Computed values

compound, symmetry, case, functional, a [angstrom], c-axis lattice parameter [angstrom], mean dopant-site bond length (CN = 12) [angstrom], relative change in mean atomic volume [%]
D023 HfAl3, I4/mmm, "Zr substituting for Hf, 25% Zr", DFT (PBE), 4.004, 17.23, 2.910, 0.401